Calculated properties

| Compound | Space group | Method | Remark | Energy of mixing from VRu and VCo in the Pm-3m structure [meV/atom] |
|---|---|---|---|---|
| V4CoRu3 | Im-3m | r2SCAN+rVV10 | doubtful: the cells may be in different spin or electronic states, so their differences needn't come from the stated change | -23.62 |
| V4Co3Ru | Im-3m | r2SCAN+rVV10 | doubtful: the cells may be in different spin or electronic states, so their differences needn't come from the stated change | -2.316 |